formula; method; shortest interatomic distance across the interface [Å]; interface dipole barrier [eV]
rhombohedral KPrO2(0001) covered by hexagonal AuSn(0001); r²SCAN+rVV10; 3.28; 2.70
hexagonal MoS2(0001) covered by hexagonal TaS2(0001); r²SCAN+rVV10; 3.51; 0.504
tetragonal Cu2HgGeS4(110) covered by cubic RuAl(100); r²SCAN+rVV10; 2.21; -0.905
α-ThSiO4(100) covered by fcc Pd(111); r²SCAN+rVV10; 2.06; 0.443